Computed values

free-standing (001) slab of monoclinic (P21/c) Hf₀.₅Zr₀.₅O₂ with 6 cation layers, 2×1 cell with Hf and Zr in alternating planes, unpassivated surfaces, 2 Nd replacing Hf and 1 O vacancy per 53-Å² cell, dopants in the outer cation layer at the side with the lower vacuum level before doping | one-shot HSE06 on r2SCAN+rVV10 orbitals and geometries (remark: not checked against measurements; includes a lasting rearrangement of the host) | Nd solution energy with hexagonal Nd₂O₃ as source and monoclinic HfO₂ as sink: -0.500 eV per Nd
unsupported 6-cation-layer (100) slab cleaved from ferroelectric o-HfO₂ (Pca21), polar axis: c, supercell: 1×2 (51 Å²), surfaces: bare, defects per supercell: 2 Nd_Hf + 1 V_O, dopant position: outermost cation layer | one-shot HSE06 on r2SCAN+rVV10 orbitals and geometries (remark: not checked against measurements; the doped film is only metastable; includes a lasting rearrangement of the host) | Nd solution energy with hexagonal Nd₂O₃ as source and monoclinic HfO₂ as sink: -0.154 eV per Nd